HISS gives Fe$_5$Co$_6$In (space group No. 71) ((001)-plane biaxial strain: -0.8%) a computed energy gap of 0.00 eV.

HSE12 gives CaIrAl4Si2 (space group P4/mmm) (+1.2% shear strain between [100] and [001]) a computed energy gap of 0.00 eV.

TASK gives ordered Sn$_{1.5}$Si$_{1.5}$N$_4$ (space group No. 5) a computed energy gap of 2.49 eV.

DFT (LDA) predicts that PtBr$_2$I$_2$ (space group No. 65) (remark: doubtful: the gap is so narrow that the bands may be crossed or inverted) has a computed energy gap of 0.10 eV.